First-principles data

dried amorphous SiO2, with strained, exposed Si and 1.4 free OH per nm², N atom (in C2H6N; bonded to 2 C, and to Si of the surface) of reacted Mo(NMe2)4 (split into C6H18MoN3 (on O) and C2H6N (on Si)), coverage 0.69 per nm² | r²SCAN ΔSCF on r²SCAN+rVV10 geometries (remark: not checked against measurements; one small patch, and a learned potential made the glass; the surface is metastable, as it has a lower form; other products may be lower) | core-level N 1s binding-energy shift (relative to N bonded to 2 C and Mo in gaseous Mo(NMe2)4): 1.04 eV | initial-state part of the N 1s shift (relative to N bonded to 2 C and Mo in gaseous Mo(NMe2)4): 0.88 eV | final-state (screening) part of the N 1s shift (relative to N bonded to 2 C and Mo in gaseous Mo(NMe2)4): 0.16 eV